Computed values

PBEsol on HSE06 geometries gives a regular Si-Si bond with added 2 F (charge 0; 1.1 Å into the Si from the interface; nearest its centre are Si at 1.3 Å, O at 1.5 Å and F at 1.5 Å) in a stack of SiO2 on Si(001) (model 2) (remark: atoms' shifts narrowly missed their lab check; one small model of the interface) an initial-state contribution to the defect-induced Si 2p binding-energy shift of an atom 1.3 Å from the defect's center of 0.39 eV, an initial-state contribution to the defect-induced O 1s binding-energy shift of an atom 1.5 Å from the defect's center of -0.09 eV, an initial-state contribution to the defect-induced O 1s binding-energy shift of an atom 1.7 Å from the defect's center of 0.05 eV, an initial-state contribution to the defect-induced Si 2p binding-energy shift of an atom 2.7 Å from the defect's center of 0.45 eV, an initial-state contribution to the defect-induced Si 2p binding-energy shift of an atom 2.8 Å from the defect's center of 0.09 eV and an initial-state contribution to the defect-induced Si 2p binding-energy shift of an atom 2.9 Å from the defect's center of 0.11 eV.